Computed values

Sc2InN, thin (10-10)-oriented layer, ~14 Å thick, indexed on the ordered crystal's axes, outermost In replaced by Al / HISS / WF: 3.36 eV
rhombohedral V2AlC(11-20) surface (space group R3m), 8.6 Å thick / HSE06 hybrid DFT / WF: 3.65 eV
ScPt, thin (110)-oriented layer, approximately 14 Å thick, with Ni on the outermost Pt sites / HSE06 hybrid DFT / WF: 3.47 eV
tetragonal MoCu4(110) surface (space group I4/mmm), 7.2 Å thick / HISS / WF: 4.22 eV
monoclinic Y4RhNi(001) surface (space group C2/c), 7.6 Å thick / DFT (PBEsol) / WF: 3.32 eV
hexagonal MgScCu2(10-10) surface (space group P63/mmc), 11.4 Å thick / DFT-LDA / WF: 3.90 eV
monoclinic YNiAu(001) surface (space group P21/c), 6.8 Å thick / HSE06 hybrid DFT / WF: 3.76 eV
monoclinic Ga2Al3O8(100) surface (space group C2/m), 9.0 Å thick / HSE06 hybrid DFT / WF: 7.60 eV
Fe3C-type Pt3Si(100) surface, 11.0 Å thick / r²SCAN+rVV10 / WF: 5.12 eV
hexagonal MgFe2(10-10) surface (space group P63/mmc), 8.3 Å thick / HSE12 / WF: 3.79 eV
WIrCo2, (010) film, about 9 Å thick ({10-10} on the underlying hexagonal axes), with Ru for the outermost Ir / HSE06 hybrid DFT (remark: doubtful) / WF: 4.91 eV
tetragonal Hf4NiAl(101) surface (space group P4/mcc), 6.1 Å thick / r2SCAN meta-GGA / WF: 3.82 eV